Fm-3m LaMg3(111) on I41/amd ThSiO4(110)
functional: r²SCAN+rVV10
remark: this method failed a lab check: work of separation
work of separation per unit area: 1.32 J m-2

monoclinic NbAs2(001)/cubic Cu3NbS4(110)
functional: r²SCAN+rVV10 with HSE06 band edges
remark: this method failed a lab check: a barrier's change between two metals on one substrate
electron Schottky barrier: 1.23 eV
hole Schottky barrier: 1.35 eV

hexagonal Mo2GaC(0001) on top of cubic LaP(100)
functional: r²SCAN+rVV10
shortest nearest-neighbour distance across the interface: 2.42 angstrom
interface dipole: 1.44 eV

R-3m RbTbSe2(10-14) on Pn-3m Cu2O(110)
functional: r²SCAN+rVV10
shortest nearest-neighbour distance across the interface: 2.23 angstrom
interface dipole: -0.799 eV